Computed values

compound	case	theory	remark	result
Si(110) with H termination away from the reaction site	reaction SiH2Cl* → SiH* + HCl(g) (elimination from an adsorbed fragment; the group's Cl leaves with one of its own H atoms) at two bonded surface atoms (Si-SiH2Cl and Si-H), 1.25 nm² cell	transition-state theory on HSE06-D3(BJ)//r2SCAN+rVV10	not checked against measurements; the products lie above the transition state	decadic logarithm of the kinetic constant for passing over the barrier, k in s⁻¹, at 400 °C -6.6; decadic logarithm of the kinetic constant for passing over the barrier, k in s⁻¹, at 600 °C -2.0; decadic logarithm of the kinetic constant for passing over the barrier, k in s⁻¹, at 800 °C 0.9; decadic logarithm of the kinetic constant for passing over the barrier, k in s⁻¹, at 1000 °C 2.9
amorphous SiO2 with a surface OH density of 4.1 nm⁻²	reaction O-H* + SiH2I2 → O-SiHI2* + H2 (first ligand exchange), 1.45 nm² cell	transition-state theory on HSE06-D3(BJ)//r2SCAN+rVV10	r2SCAN+rVV10 missed its lab check on barriers; a lower path may exist; one patch of a glass that a learned potential made	base-10 log of the elementary-step rate constant, in s⁻¹, from the adsorbed initial state at 400 °C 1.5
Si(001)-(2×1) with all other surface sites capped by H	reaction F* + H* → HF(g) (recombinative desorption) at the two atoms of one dimer (Ge-F and Ge-H), 2.36 nm² cell	transition-state theory on RPBE//r2SCAN+rVV10	r2SCAN+rVV10 missed its lab check on barriers	decadic logarithm of the kinetic constant for passing over the barrier, k in s⁻¹, at 400 °C 1.0; decadic logarithm of the kinetic constant for passing over the barrier, k in s⁻¹, at 600 °C 3.8; decadic logarithm of the kinetic constant for passing over the barrier, k in s⁻¹, at 800 °C 5.6; decadic logarithm of the kinetic constant for passing over the barrier, k in s⁻¹, at 1000 °C 6.8